compound; case; functional; remark; transition-state energy relative to the separated reactants [eV]; activation barrier from the adsorbed state [eV]; ΔE‡ shift of the TS level by the inhibitor (inhibited − uninhibited, best site on each) [eV]
amorphous HfO2 with 6.7 OH/nm²; "reaction MoCl5 → MoCl4* + Cl* at a full inhibitor layer of butanethiol (bound by BuSH + OH* → C4H9S* + H2O; 3.3 per nm²), 1.19 nm² supercell"; HSE06-D3(BJ)//r²SCAN+rVV10; "not checked against measurements; from a constrained structure, not a true saddle; one patch of a glass that a learned potential made"; -0.46; 1.28; 2.44